First-principles data

Task: estimate the HSE06 result for an Ir-on-In substitution in cubic InAl₃P₄ [P4̄3m, #215] (an ordered alloy).
Answer: distance from the Ir atom to its nearest neighbour, P (charge -1) 2.34 Å, displacement of the Ir atom from the lattice site (charge -1) 0.01 Å, distance from the Ir atom to its nearest neighbour, P (charge -2) 2.32 Å and displacement of the Ir atom from the lattice site (charge -2) 0.16 Å